We ran r2SCAN meta-GGA on a Ga atom (bonded to 4 O; 3.74 Å from the defect) at an O vacancy with one H 2.4 Å away (charge -1; as H on metal; the missing O was bonded to 4 Zn; the metals nearest to the vacant site are Zn at 1.6 Å, Zn at 1.6 Å, Zn at 1.8 Å, Zn at 2.3 Å and Zn at 3.2 Å) in amorphous oxide of Ga and Zn in the atomic ratio 1:5 (remark: not checked against measurements; a learned potential made the glass; the structure isn't a minimum in HSE06; it may ionize in a larger cell; metals trap two of the electrons, and in HSE06 such forms are almost never as stable as charge +1; without the cell's charged background, about 0.2 eV higher per unit of positive charge; with the core hole its sign may differ) and found that its Ga 1s BE shift (initial state only) vs. mean Ga BE of the defect-free film is -0.16 eV and its initial-state Ga 1s core-level shift (CLS) from the same atom's binding energy in the pristine structure is 0.10 eV. When a Ga atom (bonded to 4 O; 3.83 Å from the defect) at an O vacancy holding one H (charge -1; as H on metal; the missing O was bonded to 1 Ga and 3 Zn; nearest metals Zn at 1.7 Å, Ga at 1.7 Å, Zn at 1.8 Å, Zn at 2.1 Å and Zn at 3.7 Å) in amorphous oxide of Ga and Zn in the atomic ratio 1:1 is calculated with r2SCAN meta-GGA (remark: not checked against measurements; a learned potential made the glass; it may ionize in a larger cell; metals trap two of the electrons; without the cell's charged background, about 0.2 eV higher per unit of positive charge; with the core hole its sign may differ), the Ga 1s BE shift (initial state only) vs. mean Ga BE of the defect-free film is -0.09 eV and the initial-state Ga 1s core-level shift (CLS) from the same atom's binding energy in the pristine structure is -0.06 eV. We ran r2SCAN meta-GGA on a Ga atom (bonded to 5 O; 3.60 Å from the defect) at an O vacancy holding one H (charge +1; as H on metal; the missing O was bonded to 2 Ga and 1 Zn; nearest metals Ga at 1.7 Å, Zn at 1.8 Å, Ga at 3.0 Å, Zn at 3.3 Å and Ga at 3.5 Å) in amorphous oxide of Ga and Zn in the atomic ratio 2:1 (remark: not checked against measurements; a learned potential made the glass; without the cell's charged background, about 0.2 eV higher per unit of positive charge; with the core hole its sign may differ) and found that its Ga 1s BE shift (initial state only) vs. mean Ga BE of the defect-free film is -0.33 eV and its initial-state Ga 1s core-level shift (CLS) from the same atom's binding energy in the pristine structure is -0.13 eV. We ran r2SCAN meta-GGA on a Ga atom (bonded to 5 O; 3.93 Å from the defect) at an O vacancy holding one H (charge -1; as H on metal; the missing O was bonded to 3 In and 1 Ga; nearest metals Ga at 1.8 Å, In at 2.2 Å, In at 2.4 Å, In at 2.7 Å and Ga at 2.8 Å) in amorphous oxide of In and Ga in the atomic ratio 1:2 (remark: not checked against measurements; a learned potential made the glass; metals trap two of the electrons, and in HSE06 such forms are almost never as stable as charge +1; includes a lasting rearrangement of the glass; without the cell's charged background, about 0.2 eV higher per unit of positive charge; with the core hole its sign may differ) and found that its Ga 1s BE shift (initial state only) vs. mean Ga BE of the defect-free film is 0.27 eV and its initial-state Ga 1s core-level shift (CLS) from the same atom's binding energy in the pristine structure is 0.16 eV. When a Ga atom (bonded to 4 O; 3.71 Å from the defect) at an O vacancy (charge 0; the missing O was bonded to 1 In and 2 Ga; nearest metals Ga at 1.4 Å, In at 1.9 Å, Ga at 2.2 Å, In at 3.6 Å and Ga at 3.7 Å) in amorphous oxide of In and Ga in the atomic ratio 1:1 is calculated with r2SCAN meta-GGA (remark: not checked against measurements; a learned potential made the glass; with the core hole its sign may differ), the Ga 1s BE shift (initial state only) vs. mean Ga BE of the defect-free film is 0.16 eV and the initial-state Ga 1s core-level shift (CLS) from the same atom's binding energy in the pristine structure is 0.18 eV. When a Ga atom (bonded to 4 O; 3.46 Å from the defect) at an O vacancy holding one H (charge +1; as H on metal; the missing O was bonded to 1 In and 2 Ga; nearest metals Ga at 1.9 Å, In at 2.1 Å, Ga at 2.4 Å, Zn at 2.8 Å and In at 3.6 Å) in amorphous oxide with a metal composition of In:Ga:Zn = 1:2:1 is calculated with r2SCAN meta-GGA (remark: not checked against measurements; a learned potential made the glass; without the cell's charged background, about 0.2 eV higher per unit of positive charge; with the core hole its sign may differ), the Ga 1s BE shift (initial state only) vs. mean Ga BE of the defect-free film is 0.23 eV and the initial-state Ga 1s core-level shift (CLS) from the same atom's binding energy in the pristine structure is 0.23 eV. When a Ga atom (bonded to 5 O; 3.75 Å from the defect) at an O vacancy holding one H (charge +1; as H on metal; the missing O was bonded to 4 In; nearest metals In at 2.2 Å, In at 2.2 Å, In at 2.4 Å, In at 2.6 Å and In at 3.6 Å) in amorphous In-Ga oxide (In:Ga = 2:1) is calculated with r2SCAN meta-GGA (remark: not checked against measurements; a learned potential made the glass; without the cell's charged background, about 0.2 eV higher per unit of positive charge; with the core hole its sign may differ), the Ga 1s BE shift (initial state only) vs. mean Ga BE of the defect-free film is -0.49 eV and the initial-state Ga 1s core-level shift (CLS) from the same atom's binding energy in the pristine structure is 0.06 eV. When a Ga atom (neighbours O at 1.90, 1.90, 1.90 and 2.14 Å; H at 1.68 Å; nearest metal Zn at 2.85 Å; 1.68 Å from the defect) at interstitial H (charge -1; as H on metal; nearest metals Ga at 1.7 Å, Zn at 1.9 Å, Zn at 2.6 Å, Ga at 3.1 Å and Ga at 3.3 Å) in amorphous oxide with a metal composition of In:Ga:Zn = 1:4:1 is calculated with r2SCAN meta-GGA (remark: not checked against measurements; a learned potential made the glass; usually not the lowest form at this charge; without the cell's charged background, about 0.2 eV higher per unit of positive charge; with the core hole its sign may differ), the Ga 1s BE shift (initial state only) vs. mean Ga BE of the defect-free film is 0.17 eV and the initial-state Ga 1s core-level shift (CLS) from the same atom's binding energy in the pristine structure is -0.18 eV. When a Ga atom (bonded to 4 O; 3.20 Å from the defect) at interstitial H (charge -1; as H on metal; nearest metals In at 1.8 Å, In at 2.3 Å, In at 2.7 Å, In at 3.0 Å and Ga at 3.2 Å) in amorphous oxide with a metal composition of In:Ga:Zn = 3:1:1 is calculated with r2SCAN meta-GGA (remark: not checked against measurements; a learned potential made the glass; usually not the lowest form at this charge; without the cell's charged background, about 0.2 eV higher per unit of positive charge; with the core hole its sign may differ), the Ga 1s BE shift (initial state only) vs. mean Ga BE of the defect-free film is 0.21 eV and the initial-state Ga 1s core-level shift (CLS) from the same atom's binding energy in the pristine structure is 0.02 eV. When a Ga atom (bonded to 4 O; 3.75 Å from the defect) at an O vacancy with one H 3.2 Å away (charge -1; as H on metal; the missing O was bonded to 3 Ga; the metals nearest to the vacant site are Ga at 1.6 Å, In at 1.8 Å, Ga at 2.1 Å, Ga at 3.1 Å and Ga at 3.4 Å) in amorphous oxide of In and Ga in the atomic ratio 1:5 is calculated with r2SCAN meta-GGA (remark: not checked against measurements; a learned potential made the glass; metals trap two of the electrons, and in HSE06 such forms are almost never as stable as charge +1; without the cell's charged background, about 0.2 eV higher per unit of positive charge; with the core hole its sign may differ), the Ga 1s BE shift (initial state only) vs. mean Ga BE of the defect-free film is -0.30 eV and the initial-state Ga 1s core-level shift (CLS) from the same atom's binding energy in the pristine structure is -0.10 eV. We ran r2SCAN meta-GGA on a Ga atom (neighbours O at 1.87, 1.93, 1.96 and 2.05 Å; H at 1.63 Å; nearest metal Ga at 2.88 Å; 1.63 Å from the defect) at an O vacancy with one H 2.1 Å away (charge -1; as H on metal; the missing O was bonded to 3 Ga; the metals nearest to the vacant site are Ga at 1.5 Å, Ga at 1.7 Å, Ga at 2.5 Å, Ga at 3.5 Å and Zn at 3.5 Å) in amorphous oxide of Ga and Zn in the atomic ratio 5:1 (remark: not checked against measurements; a learned potential made the glass; metals trap two of the electrons; without the cell's charged background, about 0.2 eV higher per unit of positive charge; with the core hole its sign may differ) and found that its Ga 1s BE shift (initial state only) vs. mean Ga BE of the defect-free film is 0.05 eV and its initial-state Ga 1s core-level shift (CLS) from the same atom's binding energy in the pristine structure is -0.15 eV. When a Ga atom (bonded to 4 O; to 5 O without the defect; 2.36 Å from the defect) at an O vacancy holding two H (charge +2; as one H on metal and a hydroxyl; the missing O was bonded to 3 In and 1 Ga; nearest metals In at 2.1 Å, In at 2.2 Å, Ga at 2.4 Å, In at 2.4 Å and Ga at 3.7 Å) in amorphous oxide with a metal composition of In:Ga:Zn = 3:2:1 is calculated with r2SCAN meta-GGA (remark: not checked against measurements; a learned potential made the glass; without the cell's charged background, about 0.2 eV higher per unit of positive charge; with the core hole its sign may differ), the Ga 1s BE shift (initial state only) vs. mean Ga BE of the defect-free film is 0.22 eV and the initial-state Ga 1s core-level shift (CLS) from the same atom's binding energy in the pristine structure is 0.24 eV. We ran r2SCAN meta-GGA on a Ga atom (bonded to 5 O; 3.42 Å from the defect) at interstitial H (charge -1; as a hydroxyl; nearest metals Ga at 2.5 Å, Ga at 2.5 Å, Ga at 2.7 Å, Ga at 2.9 Å and Ga at 3.1 Å) in Ga<sub>2</sub>O<sub>3</sub> in the amorphous state (remark: not checked against measurements; a learned potential made the glass; metals trap two of the electrons; without the cell's charged background, about 0.2 eV higher per unit of positive charge; with the core hole its sign may differ) and found that its Ga 1s BE shift (initial state only) vs. mean Ga BE of the defect-free film is -0.30 eV and its initial-state Ga 1s core-level shift (CLS) from the same atom's binding energy in the pristine structure is 0.01 eV. We ran r2SCAN meta-GGA on a Ga atom (with a share of the trapped electrons; neighbours O at 1.81, 1.93 and 1.99 Å; nearest metal Ga at 2.66 Å; 1.48 Å from the defect) at an O vacancy (charge 0; the missing O was bonded to 2 Ga and 1 Zn; nearest metals Ga at 1.5 Å, Ga at 1.5 Å, Zn at 2.0 Å, Ga at 2.9 Å and Zn at 3.5 Å) in amorphous oxide with a metal composition of In:Ga:Zn = 1:3:2 (remark: not checked against measurements; a learned potential made the glass; with the core hole its sign may differ) and found that its Ga 1s BE shift (initial state only) vs. mean Ga BE of the defect-free film is 0.47 eV and its initial-state Ga 1s core-level shift (CLS) from the same atom's binding energy in the pristine structure is 0.42 eV. When a Ga atom (bonded to 5 O; 3.10 Å from the defect) at an O vacancy holding one H (charge +1; as H on metal; the missing O was bonded to 2 In and 2 Ga; nearest metals In at 2.1 Å, Ga at 2.2 Å, Ga at 2.4 Å, In at 2.5 Å and Zn at 2.9 Å) in amorphous oxide with a metal composition of In:Ga:Zn = 2:3:1 is calculated with r2SCAN meta-GGA (remark: not checked against measurements; a learned potential made the glass; without the cell's charged background, about 0.2 eV higher per unit of positive charge; with the core hole its sign may differ), the Ga 1s BE shift (initial state only) vs. mean Ga BE of the defect-free film is 0.08 eV and the initial-state Ga 1s core-level shift (CLS) from the same atom's binding energy in the pristine structure is 0.05 eV. We ran r2SCAN meta-GGA on a Ga atom (bonded to 4 O; 2.56 Å from the defect) at interstitial H (charge +1; as a hydroxyl; nearest metals Zn at 2.3 Å, Ga at 2.6 Å, Ga at 2.7 Å, In at 2.9 Å and Zn at 2.9 Å) in amorphous oxide with a metal composition of In:Ga:Zn = 1:1:4 (remark: not checked against measurements; a learned potential made the glass; without the cell's charged background, about 0.2 eV higher per unit of positive charge; with the core hole its sign may differ) and found that its Ga 1s BE shift (initial state only) vs. mean Ga BE of the defect-free film is 0.05 eV and its initial-state Ga 1s core-level shift (CLS) from the same atom's binding energy in the pristine structure is 0.18 eV. When a Ga atom (with a share of the trapped electrons; neighbours O at 1.91, 1.92 and 1.96 Å; nearest metal In at 2.80 Å; 1.59 Å from the defect) at an O vacancy with one H 3.3 Å away (charge -1; as H on metal; the missing O was bonded to 2 Ga and 1 Zn; the metals nearest to the vacant site are Ga at 1.6 Å, In at 2.0 Å, Ga at 2.2 Å, Zn at 3.3 Å and In at 3.7 Å) in amorphous oxide with a metal composition of In:Ga:Zn = 10:1:1 is calculated with r2SCAN meta-GGA (remark: not checked against measurements; a learned potential made the glass; it may ionize in a larger cell; metals trap two of the electrons, and in HSE06 such forms are almost never as stable as charge +1; includes a lasting rearrangement of the glass; without the cell's charged background, about 0.2 eV higher per unit of positive charge; with the core hole its sign may differ), the Ga 1s BE shift (initial state only) vs. mean Ga BE of the defect-free film is 0.05 eV and the initial-state Ga 1s core-level shift (CLS) from the same atom's binding energy in the pristine structure is 0.12 eV. We ran r2SCAN meta-GGA on a Ga atom (bonded to 4 O; 3.72 Å from the defect) at an O vacancy holding one H (charge -1; as H on metal; the missing O was bonded to 1 Ga and 3 Zn; nearest metals Zn at 1.5 Å, Ga at 1.7 Å, Zn at 2.0 Å, Zn at 2.3 Å and Ga at 3.4 Å) in amorphous oxide with a metal composition of In:Ga:Zn = 1:3:6 (remark: not checked against measurements; a learned potential made the glass; metals trap two of the electrons, and in HSE06 such forms are almost never as stable as charge +1; without the cell's charged background, about 0.2 eV higher per unit of positive charge; with the core hole its sign may differ) and found that its Ga 1s BE shift (initial state only) vs. mean Ga BE of the defect-free film is 0.04 eV and its initial-state Ga 1s core-level shift (CLS) from the same atom's binding energy in the pristine structure is -0.23 eV. We ran r2SCAN meta-GGA on a Ga atom (bonded to 4 O; 3.74 Å from the defect) at an O vacancy holding two H (charge 0; as two H on metals; the missing O was bonded to 2 In, 1 Ga and 1 Zn; nearest metals In at 2.0 Å, In at 2.2 Å, Ga at 2.3 Å, Zn at 2.8 Å and Ga at 3.3 Å) in amorphous oxide with a metal composition of In:Ga:Zn = 3:1:2 (remark: not checked against measurements; a learned potential made the glass; includes a lasting rearrangement of the glass; with the core hole its sign may differ) and found that its Ga 1s BE shift (initial state only) vs. mean Ga BE of the defect-free film is 0.21 eV and its initial-state Ga 1s core-level shift (CLS) from the same atom's binding energy in the pristine structure is 0.04 eV. When a Ga atom (bonded to 4 O; 2.44 Å from the defect) at an O vacancy with one H 2.1 Å away (charge +1; as H on metal; the missing O was bonded to 3 Ga; the metals nearest to the vacant site are Ga at 1.9 Å, Ga at 2.2 Å, Ga at 2.4 Å, Zn at 2.6 Å and Zn at 2.7 Å) in amorphous oxide of Ga and Zn in the atomic ratio 1:2 is calculated with r2SCAN meta-GGA (remark: not checked against measurements; a learned potential made the glass; without the cell's charged background, about 0.2 eV higher per unit of positive charge; with the core hole its sign may differ), the Ga 1s BE shift (initial state only) vs. mean Ga BE of the defect-free film is -0.02 eV and the initial-state Ga 1s core-level shift (CLS) from the same atom's binding energy in the pristine structure is 0.22 eV. We ran r2SCAN meta-GGA on a Ga atom (with a share of the trapped electrons; neighbours O at 1.85, 1.93 and 1.94 Å; nearest metal Zn at 2.40 Å; 1.7 Å from the defect) at an O vacancy holding one H (charge -1; as H on metal; the missing O was bonded to 1 In, 1 Ga and 1 Zn; nearest metals Ga at 1.7 Å, Zn at 1.7 Å, In at 2.4 Å, Ga at 2.6 Å and In at 2.9 Å) in InGaZnO<sub>4</sub> in the amorphous state (remark: not checked against measurements; a learned potential made the glass; it may ionize in a larger cell; metals trap two of the electrons, and in HSE06 such forms are almost never as stable as charge +1; without the cell's charged background, about 0.2 eV higher per unit of positive charge; with the core hole its sign may differ) and found that its Ga 1s BE shift (initial state only) vs. mean Ga BE of the defect-free film is -0.53 eV and its initial-state Ga 1s core-level shift (CLS) from the same atom's binding energy in the pristine structure is -0.35 eV.